Simulation summary

The reaction SiH4(g) + H* → SiH3* + H2(g) (exchange with a surface group; the molecule's Si atom gives one of its own H atoms to the leaving group, and takes the surface's) at a surface C atom at a step's edge on H-covered 4H-SiC(0001) with bilayer steps (2.62 nm² cell) was studied in r2SCAN+rVV10, where its new Si-C bond length in the product equals 1.91 angstrom and its new Si-H bond length in the product equals 1.47 angstrom.
The etch step (*O)SiF3 + CF2(g) → SiF3-CF2-*O (CF2 inserting into the Si-O back bond; once the site has reacted with 1 HF) on SiO2 (amorphous, F coverage 4.1 nm⁻²) (at a site with one Si that starts bonded to F at 1.56, F at 1.57, F at 1.57 and O at 1.61 Å, whose 1.61 Å bond breaks, 1.45 nm² cell) was studied in r2SCAN+rVV10 (remark: one patch of a glass that a learned potential made; one site of one small amorphous model; the surface is metastable, as it has a lower form), where its newly formed Si–C bond distance in the product state equals 1.93 angstrom and its newly formed O–C bond distance in the product state equals 1.37 angstrom.
Within r2SCAN+rVV10, the reaction Si-H* + AlMe2(OiPr) → Si-Me* + AlHMe(OiPr) (ligand's swap with surface hydrogen) on H-terminated Si(100)-(2×1) with one H per dimer atom (1.18 nm² supercell) is found to have a newly formed Si–C bond distance in the final state of 1.88 angstrom.